When tetragonal Li$_5$Hg$_2$Bi$_5$ in No. 123 is calculated with r2SCAN+rVV10, the ρ$_{calc}$ is 8.70 g cm⁻³, the energy relative to competing phases is 23 meV/atom, the cohesive energy is 2.19 eV/atom and the D(E$_F$) is 0.25 per eV per atom. When CuCoMn2O6 in R3, rhombohedral is calculated with r2SCAN+U, the ρ$_{calc}$ is 5.66 g cm⁻³ and the D(E$_F$) is 0.35 per eV per atom. When orthorhombic ScOsB$_2$ in No. 62 is calculated with r²SCAN, the ρ$_{calc}$ is 9.47 g cm⁻³, the energy relative to competing phases is -22 meV/atom, the cohesive energy is 6.87 eV/atom and the D(E$_F$) is 0.31 per eV per atom. When rhombohedral Li$_3$Ge in No. 166 is calculated with r²SCAN, the ρ$_{calc}$ is 2.57 g cm⁻³, the energy relative to competing phases is 74 meV/atom, the cohesive energy is 2.46 eV/atom and the D(E$_F$) is 0.26 per eV per atom. When orthorhombic AgPt$_3$O$_6$ in No. 65 is calculated with r²SCAN, the ρ$_{calc}$ is 11.21 g cm⁻³, the energy relative to competing phases is -18 meV/atom, the cohesive energy is 4.28 eV/atom and the D(E$_F$) is 0.23 per eV per atom. When hexagonal Hf$_2$Ti$_3$Ta in No. 187 is calculated with r²SCAN, the ρ$_{calc}$ is 9.85 g cm⁻³, the cohesive energy is 5.75 eV/atom and the D(E$_F$) is 0.88 per eV per atom. When hexagonal AcB$_6$ in No. 191 is calculated with r²SCAN, the ρ$_{calc}$ is 5.19 g cm⁻³, the energy relative to competing phases is 508 meV/atom, the cohesive energy is 5.91 eV/atom and the D(E$_F$) is 0.26 per eV per atom. We ran r²SCAN on ZrAl3-type Pd$_3$In and found that its ρ$_{calc}$ is 11.28 g cm⁻³, its energy relative to competing phases is -23 meV/atom, its cohesive energy is 4.18 eV/atom and its D(E$_F$) is 0.19 per eV per atom. When trigonal RbGeSiH in No. 156 is calculated with r²SCAN, the ρ$_{calc}$ is 3.53 g cm⁻³, the energy relative to competing phases is 24 meV/atom and the cohesive energy is 3.07 eV/atom. We ran r²SCAN on tetragonal Pd$_2$Hg$_2$In in No. 127 and found that its ρ$_{calc}$ is 12.49 g cm⁻³, its energy relative to competing phases is 101 meV/atom, its cohesive energy is 2.56 eV/atom and its D(E$_F$) is 0.33 per eV per atom. When monoclinic PdZrCl$_6$ in No. 15 is calculated with r2SCAN+rVV10, the ρ$_{calc}$ is 3.20 g cm⁻³, the energy relative to competing phases is 21 meV/atom and the cohesive energy is 3.88 eV/atom. We ran r²SCAN on hexagonal CsYHg$_4$ in No. 191 and found that its ρ$_{calc}$ is 8.95 g cm⁻³, its energy relative to competing phases is 30 meV/atom, its cohesive energy is 1.48 eV/atom and its D(E$_F$) is 0.51 per eV per atom. We ran r²SCAN on triclinic CsCO$_2$N$_4$ in No. 2 and found that its ρ$_{calc}$ is 3.16 g cm⁻³ and its cohesive energy is 4.32 eV/atom. We ran r2SCAN+rVV10 on orthorhombic Ti$_2$BN in No. 63 and found that its ρ$_{calc}$ is 4.99 g cm⁻³, its energy relative to competing phases is 17 meV/atom, its cohesive energy is 6.72 eV/atom and its D(E$_F$) is 0.34 per eV per atom. We ran optB86b-vdW on cinnabar-type HgSe in P3221 and found that its ρ$_{calc}$ is 8.79 g cm⁻³ and its energy relative to competing phases is -119 meV/atom. When HgSe (zincblende, F-43m) is measured, the density is 8.24 g/cm³ (calculated from unit cell). When trigonal La$_2$Th in No. 164 is calculated with r²SCAN, the ρ$_{calc}$ is 8.00 g cm⁻³, the cohesive energy is 4.59 eV/atom and the D(E$_F$) is 1.52 per eV per atom. When rhombohedral YScC in No. 160 is calculated with r²SCAN, the ρ$_{calc}$ is 3.97 g cm⁻³, the energy relative to competing phases is 36 meV/atom, the cohesive energy is 5.72 eV/atom and the D(E$_F$) is 0.39 per eV per atom. We ran r²SCAN on trigonal Mg$_2$Zr$_2$S$_5$ in No. 164 and found that its ρ$_{calc}$ is 3.68 g cm⁻³, its energy relative to competing phases is 130 meV/atom, its cohesive energy is 4.94 eV/atom and its D(E$_F$) is 0.51 per eV per atom. When monoclinic NaLi$_2$NbSe$_4$ in No. 5 is calculated with r2SCAN+rVV10, the ρ$_{calc}$ is 4.26 g cm⁻³, the energy relative to competing phases is 31 meV/atom and the cohesive energy is 3.89 eV/atom. We ran vdW-DF3-opt2 on TaSeS2 in P21/m and found that its ρ$_{calc}$ is 6.94 g cm⁻³, its energy relative to competing phases is 13 meV/atom and its D(E$_F$) is 0.19 per eV per atom. When orthorhombic BaO$_4$H$_2$ in No. 56 is calculated with r²SCAN, the ρ$_{calc}$ is 4.03 g cm⁻³, the energy relative to competing phases is 188 meV/atom and the cohesive energy is 3.79 eV/atom. In the lab, BaO4H2 (phase not stated) shows a density of 4.19 g/cm³ (monoclinic, X-ray). When SrZn2O3 in Cmc21 is calculated with r²SCAN, the ρ$_{calc}$ is 5.21 g cm⁻³, the energy relative to competing phases is 23 meV/atom and the cohesive energy is 4.28 eV/atom. When HgSeO2F in P-1 is calculated with r²SCAN, the ρ$_{calc}$ is 5.31 g cm⁻³, the energy relative to competing phases is 3 meV/atom and the cohesive energy is 2.87 eV/atom. When rhombohedral Ba$_2$ThSnO$_6$ in No. 148 is calculated with r²SCAN, the ρ$_{calc}$ is 7.38 g cm⁻³, the energy relative to competing phases is 28 meV/atom and the cohesive energy is 6.09 eV/atom.